Computed values

Task: estimate the r2SCAN meta-GGA result for an ordered alloy with Bi substituting for 1 of 8 N atoms in aluminum nitride (P63mc) (wurtzite, charge-neutral Al8N7Bi supercell, space group P3m1, uniaxial tension along [0001], other stress components relaxed).
Answer: interatomic distance of the most elongated Al-N neighbor pair at 0% strain in tension 1.999 Å, interatomic distance of the most elongated Al-N neighbor pair at 1% strain in tension 2.017 Å, interatomic distance of the most elongated Al-N neighbor pair at 2.5% strain in tension 2.046 Å, interatomic distance of the most elongated Al-N neighbor pair at 5% strain in tension 2.117 Å, interatomic distance of the most elongated Al-N neighbor pair at 7.5% strain in tension 2.223 Å and interatomic distance of the most elongated Al-N neighbor pair at 8.8% strain in tension 2.321 Å